DFT results

AgGaAl in P3m1, spin-orbit: if heavy | isotropic Eliashberg theory in r²SCAN | superconducting temperature by isotropic Eliashberg theory: 1.0 K
lithium palladium hydride (Li₂Pd₂H₃) in P4/mmm | r²SCAN | volume: 8.9 Å³ per atom